| Formula | Case | Functional | Remark | Shortest pseudocubic lattice parameter [Å] | Intermediate-length cell edge in the pseudocubic setting [Å] | Longest pseudocubic axis [Å] |
|---|---|---|---|---|---|---|
| monoclinic P21/c HfO2 doped with 6.25% Sn on the cation sites | epitaxial constraint: polar phase (001), biaxial strain +2%, orientation of lowest energy for this phase, 1 SQS, Hf30Sn2O64 | PBEsol | not checked against measurements | 5.114 | 5.117 | 5.339 |
| antipolar orthorhombic (Pbca) HfO2 where Si occupies 3.12% of the cation sites and uncompensated vacancies occupy 3.12% of the O sites | stress-free, Hf31SiO62 SQS supercell, one configuration | PBEsol | not checked against measurements | 4.975 | 5.052 | 5.218 |
| tetragonal P42/nmc ZrO2 with Ga and Ta substituting 3.12% and 3.12% of the cations, respectively | stress-free, Zr30GaTaO64 SQS supercell, one configuration | LDA | not checked against measurements | 5.022 | 5.028 | 5.110 |
| silicon-doped Hf0.5Zr0.5O2, orthorhombic, space group Pbcn (No. 60), 12.5% cation-site doping | stress-free, Hf14Zr14Si4O64 SQS supercell, one configuration | r2SCAN+rVV10 | not checked against measurements | 4.913 | 5.068 | 5.325 |
| tetragonal Hf0.5Zr0.5O2 (P42/nmc) with cation sites 6.25% occupied by Si and O sites 1.56% vacant, uncompensated | stress-free, Hf15Zr15Si2O63 SQS supercell, one configuration | LDA | not checked against measurements; the tetragonal cell is distorted, and is tetragonal only on average | 4.991 | 5.007 | 5.118 |
| tetragonal (P42/nmc) Hf0.5Zr0.5O2 with Pb on 9.38% of the cation sites and compensating vacancies on 4.69% of the O sites | stress-free, one quasi-random Zr15Hf14Pb3O61 cell | HSE06 | not checked against measurements; the tetragonal cell is distorted, and is tetragonal only on average | 5.110 | 5.153 | 5.218 |
| t-Hf0.5Zr0.5O2 (space group P42/nmc) with 6.25% W on the cation sublattice and 3.12% compensating cation vacancies per cation site | stress-free, Zr15Hf14W2O64 SQS supercell, one configuration | r2SCAN | not checked against measurements; the tetragonal cell is distorted, and is tetragonal only on average | 5.082 | 5.089 | 5.242 |
| tetragonal (P42/nmc) HfO2 with Sc on 9.38% of the cation sites and P on 9.38% of the cation sites | stress-free, one quasi-random Hf26Sc3P3O64 cell | r2SCAN+rVV10 | not checked against measurements; the tetragonal cell is distorted, and is tetragonal only on average | 5.004 | 5.094 | 5.165 |
| Yb-doped tetragonal (P42/nmc) Hf0.5Zr0.5O2 with Yb on 18.8% of cation sites and compensating vacancies on 4.69% of O sites | stress-free, Hf13Zr13Yb6O61 SQS supercell, one configuration | PBEsol | not checked against measurements; nearer to cubic than to tetragonal | 5.103 | 5.110 | 5.116 |
| P42/nmc Hf0.25Zr0.75O2 containing 4.69% uncompensated V_O per O site | stress-free, Zr24Hf8O61 SQS supercell, one configuration | r2SCAN+rVV10 | not checked against measurements | 5.063 | 5.070 | 5.177 |
| tetragonal (P42/nmc) HfO2 with uncompensated vacancies on 1.56% of the O sites | clamped to the polar phase's (001) plane at 0% biaxial strain, in its own lowest orientation, Hf32O63 cell | r2SCAN | not checked against measurements | 5.029 | 5.056 | 5.244 |
| monoclinic (P21/c) HfO2 with Al on 12.5% of the cation sites, Si on 6.25% of the cation sites and compensating vacancies on 3.12% of the O sites | stress-free, one quasi-random Hf26Al4Si2O62 cell | PBEsol | not checked against measurements | 5.065 | 5.071 | 5.286 |